r2SCAN gives Ag4HfSc5 (space group P4/mmm, tetragonal) a worst-axis resistivity scaling figure of merit ρ0 × λ of 31.2 ×10⁻¹⁶ Ω m². r2SCAN predicts that In3ZnLa8 (space group Cmc21, orthorhombic) has a worst-axis resistivity scaling figure of merit ρ0 × λ of 55.3 ×10⁻¹⁶ Ω m². r2SCAN predicts that AgPt3Sr2Si4 (space group P-4m2, tetragonal) has a worst-axis resistivity scaling figure of merit ρ0 × λ of 48.5 ×10⁻¹⁶ Ω m². r2SCAN gives Cu3Pd3Mg2 (space group Pmmm, orthorhombic) a worst-axis resistivity scaling figure of merit ρ0 × λ of 16.4 ×10⁻¹⁶ Ω m². r2SCAN predicts that ZnIr3Mo2 (space group P4/mmm, tetragonal) has a worst-axis resistivity scaling figure of merit ρ0 × λ of 13.2 ×10⁻¹⁶ Ω m². r2SCAN gives Zn9Cu2La3 (space group Immm, orthorhombic) a worst-axis resistivity scaling figure of merit ρ0 × λ of 26.7 ×10⁻¹⁶ Ω m². r2SCAN gives Sc4SeS3 (space group P63/mmc) a worst-axis resistivity scaling figure of merit ρ0 × λ of 35.2 ×10⁻¹⁶ Ω m². r2SCAN gives Cu8Rb3Se6 (space group C2/m, monoclinic) a worst-axis resistivity scaling figure of merit ρ0 × λ of 483 ×10⁻¹⁶ Ω m². r2SCAN gives SnAlAu2 (space group R-3m, rhombohedral) a worst-axis resistivity scaling figure of merit ρ0 × λ of 10.4 ×10⁻¹⁶ Ω m². r2SCAN predicts that AlPd3La2Si4 (space group P-4m2, tetragonal) has a worst-axis resistivity scaling figure of merit ρ0 × λ of 43.8 ×10⁻¹⁶ Ω m². r²SCAN+rVV10 gives BiPtLa3 (space group Pnma, orthorhombic) a worst-axis resistivity scaling figure of merit ρ0 × λ of 76.4 ×10⁻¹⁶ Ω m². r2SCAN predicts that Rh4Y2Ge3 (space group Cmce, orthorhombic) has a worst-axis resistivity scaling figure of merit ρ0 × λ of 34.0 ×10⁻¹⁶ Ω m². r2SCAN predicts that AgZn (space group Cm) has a worst-axis resistivity scaling figure of merit ρ0 × λ of 13.1 ×10⁻¹⁶ Ω m². r2SCAN gives Rh4YGe6 (space group I-42m, tetragonal) a worst-axis resistivity scaling figure of merit ρ0 × λ of 91.1 ×10⁻¹⁶ Ω m². r2SCAN predicts that Ti4PN2 (space group Cmcm, orthorhombic) has a worst-axis resistivity scaling figure of merit ρ0 × λ of 25.0 ×10⁻¹⁶ Ω m². r2SCAN predicts that VZrAs (space group P21/m, monoclinic) has a worst-axis resistivity scaling figure of merit ρ0 × λ of 90.2 ×10⁻¹⁶ Ω m². r2SCAN gives Ni2La2Ca (space group P4/mbm, tetragonal) a worst-axis resistivity scaling figure of merit ρ0 × λ of 18.5 ×10⁻¹⁶ Ω m². r2SCAN gives Al3CuPt4Sr2 (space group P-4m2, tetragonal) a worst-axis resistivity scaling figure of merit ρ0 × λ of 29.9 ×10⁻¹⁶ Ω m². r2SCAN predicts that FeTa3 (space group P21/m, monoclinic) has a worst-axis resistivity scaling figure of merit ρ0 × λ of 32.7 ×10⁻¹⁶ Ω m² and a spin polarization of the current of -16 %. r2SCAN gives AuIr2La5 (space group I4/mcm, tetragonal) a worst-axis resistivity scaling figure of merit ρ0 × λ of 23.2 ×10⁻¹⁶ Ω m² and a spin polarization of the current of 0.0 %. r2SCAN gives Ga4RhNi3Y2 (space group P-4m2, tetragonal) a worst-axis resistivity scaling figure of merit ρ0 × λ of 21.3 ×10⁻¹⁶ Ω m². r2SCAN predicts that Zr5Mn4Al (space group Pmmm) has a worst-axis resistivity scaling figure of merit ρ0 × λ of 34.7 ×10⁻¹⁶ Ω m². r2SCAN gives V12Si3P (space group Pmmm, orthorhombic) a worst-axis resistivity scaling figure of merit ρ0 × λ of 12.2 ×10⁻¹⁶ Ω m² and a spin polarization of the current of -21 %. r2SCAN predicts that InBa4O (space group I41/a, tetragonal) has a worst-axis resistivity scaling figure of merit ρ0 × λ of 121 ×10⁻¹⁶ Ω m² and a spin polarization of the current of 42 %. r2SCAN predicts that Sn2Ga3Ni5 (space group Cmcm, orthorhombic) has a worst-axis resistivity scaling figure of merit ρ0 × λ of 19.5 ×10⁻¹⁶ Ω m². r2SCAN gives Sn3Au8Sr2Ba (space group C2/m, monoclinic) a worst-axis resistivity scaling figure of merit ρ0 × λ of 28.4 ×10⁻¹⁶ Ω m². r²SCAN+rVV10 predicts that BiLa2As (space group P63/mmc, hexagonal) has a worst-axis resistivity scaling figure of merit ρ0 × λ of 174 ×10⁻¹⁶ Ω m². r2SCAN predicts that Cu2BiS3 (space group Fdd2, orthorhombic) has a worst-axis resistivity scaling figure of merit ρ0 × λ of 54.5 ×10⁻¹⁶ Ω m². r2SCAN predicts that AlZnPt2 (space group I4/mmm, tetragonal) has a worst-axis resistivity scaling figure of merit ρ0 × λ of 16.8 ×10⁻¹⁶ Ω m². r2SCAN predicts that IrZr3S (space group Cmcm, orthorhombic) has a worst-axis resistivity scaling figure of merit ρ0 × λ of 35.7 ×10⁻¹⁶ Ω m². r2SCAN predicts that ZnZr2 (space group I4/mmm, tetragonal) has a worst-axis resistivity scaling figure of merit ρ0 × λ of 16.7 ×10⁻¹⁶ Ω m². r2SCAN gives Cu2PrGe2 (space group I4/mmm, tetragonal) a worst-axis resistivity scaling figure of merit ρ0 × λ of 17.0 ×10⁻¹⁶ Ω m².